- monoclinic HfO2, (Mg_Hf–V_O) defect complex, charge +1, spin 1/2, on the O site with 3 Hf at a mean 2.08 Å, about C1 symmetry, nucleus: O with 3 Hf at 2.04 to 2.17 Å, 2.58 Å from the atom with the most spin: PBEsol on HSE06 geometries (remark: this charge is never the stable one; the sign means little, as η is near 1) ¹⁷O quadrupole coupling constant 1.45 MHz
- low quartz (SiO2), (B_Si–V_O) defect complex, charge 0, spin 1/2, about C1 symmetry, nucleus: O with 2 Si at 1.61 to 1.62 Å, 1.62 Å from the atom with the most spin, the higher in isotropic coupling's size of 2 such: r2SCAN on HSE06 geometries ¹⁷O quadrupole coupling constant -5.25 MHz, net unpaired spin inside the atomic Voronoi polyhedron 0.057 electrons
- α-Al2O3, C_Al center, charge +3, spin 1, about C1 symmetry, nucleus: O with 4 Al at 1.88 to 2.05 Å, 2.41 Å from the atom with the most spin: r2SCAN on HSE06 geometries ¹⁷O quadrupole coupling constant -1.93 MHz, net unpaired spin inside the atomic Voronoi polyhedron 0.217 electrons